First-principles data

Task: estimate the vdW-DF2 result for GaCrF₆ in P3 (remark: doubtful: it includes the strain energy of another functional's geometry).
Answer: formation enthalpy -2.82 eV atom⁻¹

Task: estimate the DFT (PBEsol) result for Zr₅HfC₃N₃ in Cm (-2.4% biaxial strain in the (001) plane).
Answer: volume 11.8 Å3/atom

Q: What does SOGGA give for SrAu4Sb4 in I4/m (on the lattice of SrAu4Bi4)?
A: The D(E) averaged from about 0.2 eV below to about 0.2 eV above E_F is 0.387 states/eV per atom.

Task: estimate the PET-OMat-S (machine-learned potential) result for CdLi₂GeTe₄ in I4̄2m.
Answer: modulus of rigidity (Hill average) 11.81 GPa, isotropic Young's modulus in the Voigt–Reuss–Hill (VRH) scheme 30.80 GPa, c11 38.20 GPa, c12 25.12 GPa, c13 19.35 GPa and c33 33.36 GPa

Q: What does HSE06 hybrid DFT give for CeNF in R-3m (on the lattice of ThNF)?
A: The bulk modulus K is 22 GPa.

Q: What does SevenNet-l3i5 (machine-learned potential) give for IrNiAg3Ru2 in Cm?
A: The volume is 15.3 Å3/atom.

Task: estimate the DFT (PBEsol) result for Ni₅PtFeMn in Amm2.
Answer: bulk modulus K 220 GPa

Q: What does DFT (PBEsol) give for Bi₂FeCoO₈ in Cmmm (+0.75% biaxial strain in the (100) plane)?
A: The volume is 11.8 Å3/atom.

Task: estimate the HSE06 hybrid DFT result for GaRu₂Sc₃ in P4/mmm (-2% biaxial strain in the (001) plane).
Answer: volume 16.7 Å3/atom

Q: What does SOGGA11 give for Cd₄GeSiO₈ in P2/m (on the lattice of Cd4SnSiO8) (remark: doubtful)?
A: The directionally averaged hole effective mass (harmonic mean) is 5.524 m_e.

Q: What does r2SCAN meta-GGA give for W₃TaSi₈ in C2/m?
A: The formation enthalpy is -0.32 eV atom⁻¹.

Task: estimate the r2SCAN meta-GGA result for Mo₂Bi₂O₇ in Fd3̄m.
Answer: crystallographic density D_x 8.287 g/cm^3, mean distance to the closest neighbouring atom 2.096 angstrom, a 10.50 angstrom and average of the 6 shortest interatomic distances from the Mo site 2.030 angstrom